DFT results

When CoZr2 [No. 12] is calculated with r²SCAN, the reflectance at 450 nm is 55 %, the reflectance at 550 nm is 58 %, the reflectance at 633 nm is 59 % and the reflectance at 650 nm is 59 %.

We ran r²SCAN on InZn28 [No. 217] and found that its reflectance at 450 nm is 89 %, its reflectance at 550 nm is 86 %, its reflectance at 633 nm is 86 % and its reflectance at 650 nm is 86 %.

When Sn2PtNi [No. 164] is calculated with r²SCAN, the reflectance at 450 nm is 54 %, the reflectance at 550 nm is 52 %, the reflectance at 633 nm is 57 % and the reflectance at 650 nm is 57 %.

We ran r²SCAN on W3Zr4 [No. 191] and found that its reflectance at 450 nm is 60 %, its reflectance at 550 nm is 62 %, its reflectance at 633 nm is 61 % and its reflectance at 650 nm is 61 %.

When Al13Au9Sr4 [No. 187] is calculated with r²SCAN, the reflectance at 450 nm is 50 %, the reflectance at 550 nm is 55 %, the reflectance at 633 nm is 65 % and the reflectance at 650 nm is 66 %.

When SnIn6Mg2 [No. 12] is calculated with r²SCAN, the reflectance at 450 nm is 86 %, the reflectance at 550 nm is 86 %, the reflectance at 633 nm is 86 % and the reflectance at 650 nm is 85 %.

When BaNiSi2 [Pmmn] is calculated with r²SCAN, the reflectance at 450 nm is 42 %, the reflectance at 550 nm is 42 %, the reflectance at 633 nm is 45 % and the reflectance at 650 nm is 44 %.

When Zn3V2 [No. 139] is calculated with r²SCAN, the reflectance at 450 nm is 61 %, the reflectance at 550 nm is 56 %, the reflectance at 633 nm is 53 % and the reflectance at 650 nm is 53 %.

When Ga4ZrSc [No. 44] is calculated with r²SCAN, the reflectance at 450 nm is 54 %, the reflectance at 550 nm is 52 %, the reflectance at 633 nm is 53 % and the reflectance at 650 nm is 53 %.

When Sc3Ir4P4 [Immm] is calculated with r²SCAN, the reflectance at 450 nm is 46 %, the reflectance at 550 nm is 43 %, the reflectance at 633 nm is 41 % and the reflectance at 650 nm is 42 %.

We ran r²SCAN on Al3Co2V [No. 123] and found that its reflectance at 450 nm is 51 %, its reflectance at 550 nm is 57 %, its reflectance at 633 nm is 58 % and its reflectance at 650 nm is 58 %.

We ran r²SCAN on beta-erbium dihydride [No. 225] and found that its reflectance at 450 nm is 28 %, its reflectance at 550 nm is 17 %, its reflectance at 633 nm is 3 % and its reflectance at 650 nm is 1 %.